At the HSE06 hybrid DFT level, Ga<sub>2</sub>Gd<sub>4</sub>O<sub>9</sub> (P2<sub>1</sub>/c, #14) (remark: the magnetic order is undecided) shows a magnetization M of 0.00 μ_B/atom.